Computed values

HISS gives a Si dangling bond (backed by three Si, a centre of the Pb family) with added F near the interface of SiO$_{2}$ on fully strained Si$_{0.75}$Ge$_{0.25}$(110) (a$_{∥}$ = a_Si) (1.0 Å into the Si0.75Ge0.25 from interface 1) (remark: one site in one model; the site was built around H, so may be tight; a lower structure may be missing; not checked against measurements) an energy change upon passivation, with atoms supplied by or released as F$_{2}$ molecules and the Fermi energy at the center of the Si$_{0.75}$Ge$_{0.25}$ bandgap (negative when exothermic) of -5.07 eV and a passivation reaction energy (negative if exothermic) from HF, releasing 1/2 H2 (Fermi level at mid-gap of Si0.75Ge0.25) of -2.03 eV.
HISS gives a regular Si-Si bond plus added fluorine in the near-interface region of SiO$_{2}$-covered Si(001) (model 3) (1.6 Å into the Si from interface 1) (remark: one site in one model; the passivant doesn't stay bonded at the defect; the defect moves or rebonds away from this site; not checked against measurements) a passivation energy relative to F$_{2}$ molecules (negative if exothermic) with the Fermi level at Si midgap of -3.82 eV and a HF passivation energy E$_{pass}$ with 1/2 H$_{2}$ evolved (E$_{F}$ = E$_{v}$ + E$_{g}$/2 of Si, exothermic if negative) of -0.78 eV.
HISS predicts that O-site C with added F close to the a-Al$_{2}$O$_{3}$/a-InGaZnO$_{4}$ interface (1.2 Å into the amorphous InGaZnO4 from interface 1) (remark: one site in one model; includes a wider rearrangement of the stack; a nearby site is lower; a lower state of another sort isn't counted; not checked against measurements) has a defect passivation energy, F$_{2}$ molecule reference, mid-gap Fermi level of amorphous InGaZnO$_{4}$ (negative = energy released) of -1.90 eV and an energy of reaction for passivation from HF with 1/2 H$_{2}$ given off, Fermi energy at midgap of amorphous InGaZnO$_{4}$ (negative = exothermic) of 1.14 eV.
r2SCAN meta-GGA predicts that defect complex V_O + 2 F near the heterointerface of an amorphous HfO$_{2}$ film on amorphous InGaZn$_{4}$O$_{7}$ (1.8 Å into the amorphous HfO2 from interface 1) (remark: one site in one model; the defect moves or rebonds away from this site; a lower structure may be missing; not checked against measurements) has a defect passivation energy, F$_{2}$ molecule reference, mid-gap Fermi level of amorphous InGaZn$_{4}$O$_{7}$ (negative = energy released) of -4.96 eV and a passivation energy by reaction with 2 HF molecules and release of H$_{2}$, negative if exothermic, Fermi level at midgap of amorphous InGaZn$_{4}$O$_{7}$ of 0.67 eV.
HSE06 hybrid DFT gives model 2 of the a-SiO$_{2}$/a-InGaZnO$_{4}$ interface with a nearby O vacancy and added F (0.5 Å into the amorphous InGaZnO4 from interface 1) (remark: one site in one model; includes a wider rearrangement of the stack; a lower structure may be missing; not checked against measurements) a defect passivation energy, F$_{2}$ molecule reference, mid-gap Fermi level of amorphous InGaZnO$_{4}$ (negative = energy released) of -3.65 eV and an energy of reaction for passivation from HF with 1/2 H$_{2}$ given off, Fermi energy at midgap of amorphous InGaZnO$_{4}$ (negative = exothermic) of -0.75 eV.
HSE06 hybrid DFT gives an O vacancy with added 2 F near the interface of amorphous Al2O3 on bixbyite In2O3(001) (4.7 Å into the bixbyite In2O3 from interface 1) (remark: one site in one model; not checked against measurements) a ΔE$_{r}$ (exothermic if negative) for passivation with F$_{2}$ molecules as the atom source or sink, at ε$_{F}$ = midgap of In$_{2}$O$_{3}$ (bixbyite) of -4.91 eV and a passivation reaction energy (negative if exothermic) from 2 HF, releasing H2 (Fermi level at mid-gap of bixbyite In2O3) of 0.90 eV.
HISS gives an O vacancy with added 2 F near the interface of amorphous Al2O3 on amorphous InGaZn4O7 (0.2 Å into the amorphous InGaZn4O7 from interface 2) (remark: one site in one model; a lower structure may be missing; not checked against measurements) a defect passivation energy, F$_{2}$ molecule reference, mid-gap Fermi level of amorphous InGaZn$_{4}$O$_{7}$ (negative = energy released) of -6.38 eV and a passivation energy by reaction with 2 HF molecules and release of H$_{2}$, negative if exothermic, Fermi level at midgap of amorphous InGaZn$_{4}$O$_{7}$ of -0.30 eV.